With DFT-r2SCAN, we obtain for a (310)-oriented surface of HfZn [#221] a surface energy of 2.14 J/m².
Calculations on Cu4Al4(TeO4)(SO4)7 [#8] with r²SCANh yield a net moment of 0.00 μB per atom.